Calculated properties

Pd2 S1 Se1 Te2 (space group P3m1, #156), 2D form, 1 layer thick
functional: HISS
average DOS within approximately ±0.2 eV of the Fermi level: 0.232 states/eV per atom

Fe2Al intermetallic (space group I41/amd, #141), (001) face, thickness t = 16.7 Å
functional: PBEsol+SOC
average DOS within approximately ±0.2 eV of the Fermi level: 0.811 states/eV per atom
largest atomic spin magnetic moment: 2.262 μ_B
max. abs. orbital moment on a single atom: 0.066 μ_B

CrIr (space group Cmmm), (100) surface, 11.4 Å film
functional: GGA-PBEsol
average DOS within approximately ±0.2 eV of the Fermi level: 1.122 states/eV per atom
spin polarisation in the vicinity of the Fermi level: -2.95 %
largest atomic spin magnetic moment: 1.277 μ_B

V2Ru2Ga intermetallic (space group Cmcm, #63)
functional: GGA-PBEsol
average DOS within approximately ±0.2 eV of the Fermi level: 0.506 states/eV per atom

Hf3Ru2Pd intermetallic (space group P4/mmm, #123), (101) face, thickness t = 12.1 Å
functional: rev-vdW-DF2
average DOS within approximately ±0.2 eV of the Fermi level: 0.686 states/eV per atom

As1 Np1 Te1 (space group P4/nmm, #129), (100) face, thickness t = 10.1 Å
functional: GGA-PBEsol
average DOS within approximately ±0.2 eV of the Fermi level: 2.549 states/eV per atom
spin polarisation in the vicinity of the Fermi level: 94.37 %

C40 NbSi2, (11-20) face, thickness t = 8.7 Å
functional: DFT-LDA
average DOS within approximately ±0.2 eV of the Fermi level: 0.354 states/eV per atom

vanadium silicide V7Si (space group I4/mmm, #139), (100) face, thickness t = 4.2 Å
functional: DFT-LDA
average DOS within approximately ±0.2 eV of the Fermi level: 1.180 states/eV per atom

SrIrZn2 (space group R-3m), (11-20) surface, 10.7 Å film
functional: HSE06 hybrid DFT
average DOS within approximately ±0.2 eV of the Fermi level: 0.432 states/eV per atom

YNiGa2 intermetallic (space group Cmcm, #63), (001) face, thickness t = 9.9 Å
functional: SOGGA
average DOS within approximately ±0.2 eV of the Fermi level: 0.761 states/eV per atom

RuRhAl2 intermetallic (space group Fm-3m, #225), (110) face, thickness t = 8.4 Å
functional: HSEsol
average DOS within approximately ±0.2 eV of the Fermi level: 0.293 states/eV per atom

Ag1 F12 P2 (space group P-1, #2), 2D form, layer count 2
functional: r2SCAN meta-GGA
remark: doubtful: the average over energy may be far from the value at the Fermi level itself, and can even change the other way
average DOS within approximately ±0.2 eV of the Fermi level: 0.367 states/eV per atom

TiPd2In intermetallic (space group P63/mmc, #194), (10-10) face, thickness t = 7.6 Å
functional: optPBE-vdW
average DOS within approximately ±0.2 eV of the Fermi level: 0.710 states/eV per atom

Ag2Cu7 intermetallic (space group I4/mmm, #139), (110) face, thickness t = 5.8 Å
functional: GGA-PBEsol
average DOS within approximately ±0.2 eV of the Fermi level: 0.302 states/eV per atom

hafnium palladium silicide HfPdSi2 (space group Pmc21, #26), (010) face, thickness t = 20.9 Å
functional: GGA-PBEsol
average DOS within approximately ±0.2 eV of the Fermi level: 0.570 states/eV per atom

molybdenum cobalt silicide MoCoSi (space group F-43m, #216), (110) face, thickness t = 5.8 Å
functional: GGA-PBEsol
average DOS within approximately ±0.2 eV of the Fermi level: 0.619 states/eV per atom
largest atomic spin magnetic moment: 0.000 μ_B

lutetium cobalt hydride LuCoH3 (space group Cmcm, #63), (100) face, thickness t = 5.3 Å
functional: r²SCAN+rVV10
average DOS within approximately ±0.2 eV of the Fermi level: 0.188 states/eV per atom
largest atomic spin magnetic moment: 1.322 μ_B

NaPrS2 (space group R-3m)
functional: GGA-PBEsol
average DOS within approximately ±0.2 eV of the Fermi level: 1.986 states/eV per atom
average vF: 0.465 10⁵ m/s
spin polarisation in the vicinity of the Fermi level: 100 %
largest atomic spin magnetic moment: 1.899 μ_B

barium strontium platinum silicide BaSrPtSi (space group R3m, #160), (11-20) face, thickness t = 8.5 Å
functional: r2SCAN meta-GGA
average DOS within approximately ±0.2 eV of the Fermi level: 0.923 states/eV per atom

Ta3Al (space group Cmcm), (001) surface, 9.3 Å film
functional: v2-sregTM
average DOS within approximately ±0.2 eV of the Fermi level: 0.789 states/eV per atom

Zr4Co intermetallic (space group Ibam, #72), (010) face, thickness t = 6.3 Å
functional: r2SCAN meta-GGA
average DOS within approximately ±0.2 eV of the Fermi level: 1.420 states/eV per atom

MoCo3Al2 intermetallic (space group P4/mmm, #123), (101) face, thickness t = 13.1 Å
functional: DFT-LDA
average DOS within approximately ±0.2 eV of the Fermi level: 0.692 states/eV per atom

CaZn2GaAl intermetallic (space group I-4m2, #119), (100) face, thickness t = 8.1 Å
functional: EV93
remark: doubtful
average DOS within approximately ±0.2 eV of the Fermi level: 0.418 states/eV per atom

NiAu2Zn2 intermetallic, film with its surfaces parallel to the (001) planes, thickness ≈ 11 Å, indices referred to the ordered cell, Cu substituted for the outermost Zn
functional: r2SCAN meta-GGA
average DOS within approximately ±0.2 eV of the Fermi level: 0.381 states/eV per atom

V2CAs2 (space group R-3m)
functional: vdW-DF-cx
average DOS within approximately ±0.2 eV of the Fermi level: 0.695 states/eV per atom

VMo2B2 (space group P4/mbm)
functional: GGA-PBEsol
average DOS within approximately ±0.2 eV of the Fermi level: 0.515 states/eV per atom
G_Hill: 205.8 GPa
VRH-averaged elastic modulus E: 505.8 GPa
c11: 589.4 GPa
c12: 155.5 GPa
c13: 186.0 GPa

TiMnFePt (space group F-43m)
functional: r2SCAN meta-GGA
average DOS within approximately ±0.2 eV of the Fermi level: 0.340 states/eV per atom
average vF: 3.641 10⁵ m/s
spin polarisation in the vicinity of the Fermi level: 68.65 %
largest atomic spin magnetic moment: 3.517 μ_B

Ca4Au2Ge (space group R-3m), (10-11) surface, 8.6 Å film
functional: HSE06 hybrid DFT
average DOS within approximately ±0.2 eV of the Fermi level: 0.298 states/eV per atom

IrPt3 (space group Pm-3m)
functional: HSEsol
average DOS within approximately ±0.2 eV of the Fermi level: 0.995 states/eV per atom
average vF: 4.955 10⁵ m/s

CoNi2Se4 (space group C2/m)
functional: r²SCAN+SOC
average DOS within approximately ±0.2 eV of the Fermi level: 0.578 states/eV per atom

lanthanum tin oxide LaSnO (space group P4/nmm, #129), (100) face, thickness t = 4.0 Å
functional: HSE06 hybrid DFT
remark: doubtful
average DOS within approximately ±0.2 eV of the Fermi level: 0.158 states/eV per atom

V5RhPt4 intermetallic (space group P4/mmm, #123)
functional: AM05
average DOS within approximately ±0.2 eV of the Fermi level: 0.805 states/eV per atom